- Ga2Al4N3As3 (space group Cm, No. 8): PET-OMAD-S (machine-learned potential) (remark: doubtful: this method may have relaxed the cell to another structure than the given one) incompressibility 68 GPa
- La3RuPb (space group Pm-3m, No. 221), in the La3RuSn lattice: SOGGA incompressibility 62 GPa